DFT results

α-cristobalite SiO2(101) with 4.9 NH2 per nm², etch step (*O)SiF3 + HF(g) → *OH + SiF4(g) (HF breaking the last Si-O back bond; once the site has reacted with 2 HF), 1.63 nm² cell by transition-state theory on HSE06-D3(BJ)//r2SCAN+rVV10 with a ωB97M-V cluster correction (remark: r2SCAN+rVV10 missed its lab check on barriers; the surface is metastable, as it has a lower form) → log10 of the rate of passage through the TS in s⁻¹ per free site from the gas-phase reactant at 1 Torr and 250 °C -3.0, log10 of the rate of passage through the TS in s⁻¹ per free site from the gas-phase reactant at 1 Torr and 600 °C -1.0, log10 of the forward rate constant (s⁻¹) at 25 °C, starting from the adsorbed reactant -8.8, log10 of the forward rate constant (s⁻¹) at 250 °C, starting from the adsorbed reactant 0.3, log10 of the forward rate constant (s⁻¹) at 600 °C, starting from the adsorbed reactant 5.2
I-terminated Ge(100)-(2×1) (one I per dimer atom), etch step (*Ge)2(*GeI)GeI + HI(g) → (*Ge)2GeI2 + *GeHI (HI breaking the Ge-Ge dimer bond), 1.28 nm² supercell by transition-state theory on RPBE//r2SCAN+rVV10 (remark: r2SCAN+rVV10 missed its lab check on barriers) → log10 of the rate of passage through the TS in s⁻¹ per free site from the gas-phase reactant at 1 Torr and 25 °C -46.7, log10 of the rate of passage through the TS in s⁻¹ per free site from the gas-phase reactant at 1 Torr and 250 °C -25.4, log10 of the rate of passage through the TS in s⁻¹ per free site from the gas-phase reactant at 1 Torr and 600 °C -13.9
otherwise H-covered Si(001)-2×1, reaction GeH3Cl(g) → GeH3* + Cl* (dissociative adsorption) at neighbouring atoms of two dimers in one row (bare Si and bare Si), 2.36 nm² cell by transition-state theory on ωB97M-V//r2SCAN+rVV10 (remark: r2SCAN+rVV10 missed its lab check on barriers) → log rate (base 10, s⁻¹ per free site) with the gas at 1 Torr as the initial state, at 800 °C 4.4, log rate (base 10, s⁻¹ per free site) with the gas at 1 Torr as the initial state, at 1000 °C 4.1, base-10 logarithm of the rate constant (s⁻¹) at 400 °C, with the adsorbed state as the initial state 10.8, base-10 logarithm of the rate constant (s⁻¹) at 600 °C, with the adsorbed state as the initial state 11.2, base-10 logarithm of the rate constant (s⁻¹) at 800 °C, with the adsorbed state as the initial state 11.4, base-10 logarithm of the rate constant (s⁻¹) at 1000 °C, with the adsorbed state as the initial state 11.6
β-Si3N4(0001) with 6.0 F and 6.0 NH per nm², etch step (*N)SiF3 + H2O(g) → *NH + SiF3(OH)(g) (H2O breaking the last Si-N back bond; once the site has reacted with 2 HF), 1.50 nm² cell by transition-state theory on rev-vdW-DF2//r2SCAN+rVV10 (remark: r2SCAN+rVV10 missed its lab check on barriers) → log10 of the rate of passage through the TS in s⁻¹ per free site from the gas-phase reactant at 1 Torr and 25 °C -13.3, log10 of the rate of passage through the TS in s⁻¹ per free site from the gas-phase reactant at 1 Torr and 250 °C -6.9, log10 of the rate of passage through the TS in s⁻¹ per free site from the gas-phase reactant at 1 Torr and 600 °C -3.3, log10 of the forward rate constant (s⁻¹) at 25 °C, starting from the adsorbed reactant -10.4, log10 of the forward rate constant (s⁻¹) at 250 °C, starting from the adsorbed reactant -1.3, log10 of the forward rate constant (s⁻¹) at 600 °C, starting from the adsorbed reactant 3.5